r²SCAN gives a neutral Ca vacancy in Ca2Al6O11 (P42/mnm) (Ca-rich) a formation energy of 8.34 eV.

r²SCAN predicts that a neutral oxygen monovacancy (V_O) in BiMn2O6 (#162) (O-rich growth conditions) has a formation energy of 1.52 eV.

r²SCAN predicts that a neutral oxygen monovacancy (V_O) in cadmium pyroantimonate (#227) (O-rich growth conditions) has a formation energy of 3.33 eV.

r²SCAN predicts that a neutral cadmium monovacancy (V_Cd) in Ba2CdAs2 (#72) (Cd-rich growth conditions) has a formation energy of 1.45 eV.

r²SCAN predicts that a neutral oxygen monovacancy (V_O) in barium aluminum niobate (#225) (O-rich growth conditions) has a formation energy of 6.80 eV.

r²SCAN predicts that a neutral O vacancy in CaSnSiO5 (C2/c) (O-rich) has a formation energy of 3.74 eV.

r²SCAN predicts that a neutral O vacancy in Ba2YFeO6 (Fm-3m) (O-rich) has a formation energy of 2.20 eV.

r2SCAN+U gives a neutral O vacancy in rock-salt CoO (Fm-3m) (O-rich) a formation energy of 4.68 eV.

r²SCAN gives a neutral silver monovacancy (V_Ag) in Na3AgO2 (#72) (Ag-rich growth conditions) a formation energy of 1.30 eV.

r²SCAN predicts that a neutral N vacancy in RbLaBe4N4 (P4/nbm) (N-rich) has a formation energy of 4.47 eV.

r²SCAN gives a neutral oxygen monovacancy (V_O) in SnB2O5 (#5) (O-rich growth conditions) a formation energy of 3.69 eV.

r²SCAN predicts that a neutral titanium monovacancy (V_Ti) in TiPt8 (#139) (Ti-rich growth conditions) has a formation energy of 4.88 eV.

r2SCAN+rVV10 predicts that a neutral S vacancy in Ba2HfS4 (I4/mmm) (S-rich) has a formation energy of 2.53 eV.

r2SCAN+U gives a neutral O vacancy in Ba2CuFeO5 (P4/mmm) (O-rich) a formation energy of 1.34 eV.

r²SCAN predicts that a neutral oxygen monovacancy (V_O) in KSrBi2O6 (#26) (O-rich growth conditions) has a formation energy of 1.01 eV.

r²SCAN predicts that a neutral O vacancy in Gd2Mo3O12 (Pba2) (O-rich) has a formation energy of 5.11 eV.

r²SCAN predicts that a neutral nitrogen monovacancy (V_N) in Ni2Th2CmN5 (#71) (N-rich growth conditions) has a formation energy of 0.16 eV.

r²SCAN predicts that a neutral oxygen monovacancy (V_O) in Sr2MnNbO6 (#87) (O-rich growth conditions) has a formation energy of 4.58 eV.

r2SCAN+rVV10 predicts that a neutral Se vacancy in beta-GaSe (P63/mmc) (Se-rich) has a formation energy of 3.19 eV.

r²SCAN predicts that a neutral oxygen monovacancy (V_O) in TaO(AsO4) (#19) (O-rich growth conditions) has a formation energy of 2.29 eV.

r²SCAN gives a neutral aluminum monovacancy (V_Al) in Be4Al5B11O28 (#3) (Al-rich growth conditions) a formation energy of 11.91 eV.

r2SCAN+rVV10 gives a neutral sulfur monovacancy (V_S) in PtZrS4 (#164) (S-rich growth conditions) a formation energy of 2.33 eV.

r²SCAN gives a neutral oxygen monovacancy (V_O) in ScAl(BO3)2 (#148) (O-rich growth conditions) a formation energy of 7.03 eV.

r2SCAN+U gives a neutral O vacancy in Ba2MnTeO6 (Fm-3m) (O-rich) a formation energy of 3.59 eV.